First-principles data

| compound | functional | remark | result |
|---|---|---|---|
| R-3c LaAlO3(01-12) on Pnma SrCO3(101) | r²SCAN+rVV10 | - | separation work 1.07 J m-2; interface dipole barrier -0.67 eV |
| InSe(0001) (R3m)/C(110) (Fd-3m) interface | r²SCAN+rVV10 | - | separation work 0.34 J m-2; interface dipole barrier 0.04 eV |
| NaO(10-10) (P-62m)/Cu2O(110) (Pn-3m) interface | r²SCAN+rVV10 | - | separation work 1.69 J m-2; interface dipole barrier -2.37 eV |
| Ca4Bi2O(001) (I4/mmm)/Si(111) (Fd-3m) interface | r²SCAN+rVV10 | - | separation work 1.08 J m-2; interface dipole barrier -1.46 eV |
| Cu2SnTe3(010) (Imm2)/Mo2N(101) (I41/amd) interface | r²SCAN+rVV10 | - | separation work 2.30 J m-2; contact potential difference Φ(Cu2SnTe3) − Φ(Mo2N) 0.63 eV |
| Ag(001)/NaTaO3(010) | r²SCAN+rVV10 | this method failed a lab check: a work of adhesion's change between two substrates | ideal work of separation (W_sep) 0.56 J m-2; work of adhesion (lesser of the work of separation and twice the metal surface energy) 0.56 J m-2; wetting angle θ 124 deg |
| Cu3NbSe4(100) (P-43m)/RuP2(101) (Pnnm) interface | r²SCAN+rVV10 | - | separation work 0.89 J m-2; interface dipole barrier 0.14 eV |
| BeSe(110) (F-43m)/GeO2(10-10) (P3121) interface | r²SCAN+rVV10 | - | separation work 1.14 J m-2; shortest distance across the interface 1.50 Å; interface dipole barrier -0.11 eV |
| VB(010) (Cmcm)/Cr(100) (Im-3m) interface | r²SCAN+rVV10 | - | separation work 6.20 J m-2; contact potential difference Φ(VB) − Φ(Cr) -0.11 eV |
| Li3PO4(101) (Pnma)/AlInN2(010) (Pmc21) [wurtzite (10-10)] interface | r²SCAN+rVV10 | - | separation work 1.33 J m-2; interface dipole barrier -1.23 eV |
| P63/mmc AuSn(10-11) on F-43m ZnTe(100) | r²SCAN+rVV10 | this method failed a lab check: work of separation | separation work 0.57 J m-2 |
| TbHg(111) (Pm-3m)/6H SiC(0001)B interface | r²SCAN+rVV10 | this method failed a lab check: work of separation | separation work 3.14 J m-2 |
| I-42d MgSiAs2(001) on P-4m2 AlGaAs2(001) [zincblende (100)], fit 3 | r²SCAN+rVV10 | - | separation work 2.37 J m-2 |
| BiSe2(100) (C2/m)/InAs(110) (F-43m) interface | r²SCAN+rVV10 | - | separation work 0.80 J m-2; interface dipole barrier 0.55 eV |
| Pd2Si(10-10) (P-62m)/TaS3(10-2) (P21/m) interface | r²SCAN+rVV10 | - | separation work 1.11 J m-2; shortest distance across the interface 2.17 Å; contact potential difference Φ(Pd2Si) − Φ(TaS3) -0.02 eV |
| I41md TaP(001) on Pnma GeSe(100) | r²SCAN+rVV10 | this method failed a lab check: work of separation | separation work 0.97 J m-2 |